bare Ir(111), ordered monolayer of the carboxylic acid C12H24O3 (R-COOH → RCOO* + ½ H2, R = 11-hydroxyundecyl), 4.49 molecules per nm², 2 per cell
functional: rev-vdW-DF2
remark: not checked against measurements; a thicker slab probably binds a little more strongly
energy change per molecule on reaction of the gas with the uncoated surface (negative if energy is released): -1.69 eV
area-normalized reaction energy with respect to the uncoated substrate and the vapor (negative values favorable): -7.6 eV/nm²

bare SnO₂(110) in the rutile structure, ordered monolayer of the thiol C11H24OS (R-SH → RS* + H*, R = 11-hydroxyundecyl, H* on a surface anion), areal density 3.11 nm⁻², 2-molecule supercell
functional: r²SCAN+rVV10 on rev-vdW-DF2 geometries
remark: not checked against measurements; sensitive to the slab's thickness
energy change per molecule on reaction of the gas with the uncoated surface (negative if energy is released): -3.05 eV

bare Ag(111), ordered monolayer of the thiol C11H22S (R-SH → RS* + ½ H2, R = undec-10-enyl), 3.97 molecules per nm², 2 per cell
functional: rev-vdW-DF2
remark: not checked against measurements; without the metal adatoms that real thiolates bind
energy change per molecule on reaction of the gas with the uncoated surface (negative if energy is released): -1.52 eV
area-normalized reaction energy with respect to the uncoated substrate and the vapor (negative values favorable): -6.0 eV/nm²

unmodified MgO (100) surface, ordered monolayer of the alcohol C18H38O (R-OH → RO* + H*, R = octadecyl, H* on a surface anion), areal density 4.55 nm⁻², 2-molecule supercell
functional: optB88-vdW on rev-vdW-DF2 geometries
remark: not checked against measurements; protons moved, so the layer isn't quite the equation's product
energy change per molecule on reaction of the gas with the uncoated surface (negative if energy is released): -2.96 eV

pristine (111) facet of Al, ordered monolayer of the alkyne C14H26 (R-C≡CH → RCC* + ½ H2, R = dodecyl), areal density 3.63 nm⁻², 1-molecule supercell
functional: rev-vdW-DF2
remark: not checked against measurements; a thicker slab binds a little more weakly
energy change per molecule on reaction of the gas with the uncoated surface (negative if energy is released): -1.47 eV
area-normalized reaction energy with respect to the uncoated substrate and the vapor (negative values favorable): -5.3 eV/nm²

clean β-Ga₂O₃(010), ordered monolayer of the sulfonic acid C12H26O3S (R-SO3H → RSO3* + H*, R = dodecyl, H* on a surface anion), areal density 2.91 nm⁻², 2-molecule supercell
functional: BEEF-vdW on rev-vdW-DF2 geometries
remark: not checked against measurements; the uncoated surface has a lower, rebuilt form
energy change per molecule on reaction of the gas with the uncoated surface (negative if energy is released): -3.33 eV

bare GaN(10-10), ordered monolayer of the carboxylic acid C9H18O2 (R-COOH → RCOO* + H*, R = octyl, H* on a surface anion), 4.06 molecules per nm², 2 per cell
functional: r²SCAN+rVV10 on rev-vdW-DF2 geometries
remark: not checked against measurements
energy change per molecule on reaction of the gas with the uncoated surface (negative if energy is released): -3.90 eV

H-terminated Si(110) (one H per surface Si atom), ordered monolayer of the alkene C10H20 (Si-H* + R-CH=CH2 → Si-CH2CH2R*, R = octyl), areal density 3.19 nm⁻², 2-molecule supercell
functional: BEEF-vdW on rev-vdW-DF2 geometries
remark: not checked against measurements
energy change per molecule on reaction of the gas with the uncoated surface (negative if energy is released): -1.61 eV